DFT results

Task: estimate the DFT (r2SCAN) result for V3Ru2 (C2/m).
Answer: average distance from the Ru site to its 12 nearest neighbors 2.713 Å

Q: What does DFT (r2SCAN) give for Ni7Ru3 (C2/m)?
A: The average distance from the Ru site to its 12 nearest neighbors is 2.553 Å.

Task: estimate the DFT-PBEsol result for Ni3Ru7 (C2/m).
Answer: average distance from the Ru site to its 12 nearest neighbors 2.608 Å

Task: estimate the DFT (r2SCAN) result for Cu11Ru (C2/m).
Answer: average distance from the Ru site to its 12 nearest neighbors 2.564 Å